Computed values

| compound | symmetry | case | method | remark | result |
|---|---|---|---|---|---|
| C-type scandia | - | $\mathrm{Co_{i}}$ | G0W0 from r2SCAN + r2SCAN relaxation energies | a lower state may be missing; less sure for a partly filled d or f shell; a charge may not be stable; an unsure finite-size correction; the carriers may be the host's own; the host's gap may be too narrow; not converged with the cell's size; not checked against measurements | ε(4+/3+) − E$_{v}$ -0.19 eV |
| Al2SbAs | P-4m2 | Bi on Al's site, an ordered alloy | G0W0 from r2SCAN + r2SCAN+rVV10 relaxation energies | spin-orbit coupling matters here, and is left out; a charge may not be stable; not converged with the cell's size; not checked against measurements | ε(2+/+) − E$_{v}$ 0.21 eV |
| ordered ZnSe$_{0.25}$S$_{0.75}$ | P$\bar{4}$3m | $\mathrm{Fe_{i}}$, atomically ordered alloy | HSE06 | a lower state may be missing; less sure for a partly filled d or f shell; the host's gap may be too narrow; this method missed its lab check | ε(2+/+) − E$_{v}$ 1.33 eV; E$_{c}$ − ε(2+/+) 1.70 eV; ε(+/0) − E$_{v}$ 2.94 eV; E$_{c}$ − ε(+/0) 0.09 eV |
| wurtzite aluminum nitride | P6$_{3}$mc | $\mathrm{Re_{Al}}$, N↑ − N↓ equivalent to 2 μB at q = +2 and 1 μB at q = +1 | DD-r2SCAN | - | ε(2+/+) − E$_{v}$ 2.87 eV; E$_{c}$ − ε(2+/+) 3.78 eV |
| 4H-silicon carbide | P6$_{3}$mc | ($\mathrm{O_{C}}$ + $\mathrm{Ti_{Si}}$) complex, global-minimum configuration found for each charge state | HSE06 | the spin is unsure; not checked against measurements | ε(+/0) − E$_{v}$ 2.26 eV; shift per unit pressure of the (+1/0) defect level measured from the valence band edge, E$_{T}$ − E$_{V}$ 12 meV/GPa; pressure coefficient of the (+1/0) transition level relative to the conduction band, as depth below the CBM -10 meV/GPa |
| ordered GeSe$_{0.75}$S$_{0.25}$ | P$\bar{1}$ | $\mathrm{P_{i}}$, atomically ordered alloy | HSE06 | a lower state may be missing; a charge may not be stable; this method missed its lab check | ε(3+/+) − E$_{v}$ 0.16 eV; E$_{c}$ − ε(3+/+) 1.30 eV |
| cubic aluminum antimonide | - | $\mathrm{Pt_{Al}}$ | DD-RSH-CAM | spin-orbit coupling matters here, and is left out; less sure for a partly filled d or f shell; a charge may not be stable | ε(2-/3-) − E$_{v}$ 1.73 eV; E$_{c}$ − ε(2-/3-) 0.06 eV |
| zircon-type hafnium orthosilicate | - | $\mathrm{Ag_{Si}}$ | G0W0 from r2SCAN + r2SCAN relaxation energies | less sure for a partly filled d or f shell; the host's gap may be too narrow; not converged with the cell's size; not checked against measurements | ε(+/0) − E$_{v}$ 1.34 eV; ε(0/-) − E$_{v}$ 2.26 eV; ε(-/2-) − E$_{v}$ 3.41 eV; ε(2-/3-) − E$_{v}$ 4.62 eV |
| wurtzite ZnO | P63mc | Os on Zn's site, net spin 1 μB at charge +3 and 0 μB at charge +2 | DD-r2SCAN | - | ε(3+/2+) − E$_{v}$ 1.38 eV; E$_{c}$ − ε(3+/2+) 1.97 eV |
| InGaZnO4 | P2/m | Sn on Ga's site next to a vacancy of Zn, with its cations ordered, net spin 1 μB at charge +2 and 0 μB at charge +1 | HSE06 | one charge is never the lowest (negative U) | ε(2+/+) − E$_{v}$ 1.05 eV; E$_{c}$ − ε(2+/+) 1.97 eV |
| interstitial La solute atom in hydrogenated amorphous silicon carbonitride SiCN:H (21% H) | - | averaged over the lowest-energy site in each cell | DD-PBE0 on r2SCAN geometries | not checked against measurements; the glass is a bond-switching model; the guest binds to a flaw of the glass in some cells | ε(3+/+) − E$_{v}$ 0.75 eV; ε(+/0) − E$_{v}$ 3.24 eV |
| monoclinic hafnia | P2$_{1}$/c | ($\mathrm{Sc_{Hf}}$ + $\mathrm{Cu_{i}}$) complex, N↑ − N↓ equivalent to 1 μB at q = -1 and 0 μB at q = -2 | r2SCAN | one charge is never the lowest (negative U); this method missed its lab check | ε(-/2-) − E$_{v}$ 4.05 eV; E$_{c}$ − ε(-/2-) 0.53 eV |
| luzonite Ga3AlAs4 | P-43m | Se on As's site, an ordered alloy | r2SCAN with HSE06 band edges + a hydrogenic model with r2SCAN's band mass | this method missed its lab check | ε(+/0) − E$_{v}$ 1.66 eV; E$_{c}$ − ε(+/0) 0.01 eV |
| MgZnO2 | Pmc21 | Ga on Zn's site, an ordered alloy | DD-RSH-CAM + a hydrogenic model with r2SCAN's band mass | the host's gap may be too wide; this method missed its lab check | ε(+/0) − E$_{v}$ 5.65 eV; E$_{c}$ − ε(+/0) 0.08 eV |
| monoclinic ZrO2 | P21/c | Nb on Zr's site next to interstitial H, in its lowest form at each charge | r2SCAN | not checked against measurements | ε(0/-) − E$_{v}$ 3.57 eV; shift per unit pressure of the (0/-1) defect level measured from the valence band edge, E$_{T}$ − E$_{V}$ 24 meV/GPa; pressure coefficient of the (0/-1) transition level relative to the conduction band, as depth below the CBM -23 meV/GPa |
| quartz (silicon dioxide) | P3$_{2}$21 | ($\mathrm{F_{O}}$ + $\mathrm{Mg_{Si}}$) complex, N↑ − N↓ equivalent to 1 μB at q = +2 and 0 μB at q = +1 | HISS | it has rearranged away from the named sites; this method missed its lab check | ε(2+/+) − E$_{v}$ 1.14 eV; E$_{c}$ − ε(2+/+) 7.83 eV |